With DFT (PBE), we obtain for ordered PdSi$_{0.5}$Ge$_{0.5}$ (Pmc2$_1$, orthorhombic) (remark: doubtful: it includes the strain energy of another functional's geometry) a ΔH$_{mix}$ relative to PdSi (Pnma) and PdGe (Pnma) of 16.38 meV atom⁻¹.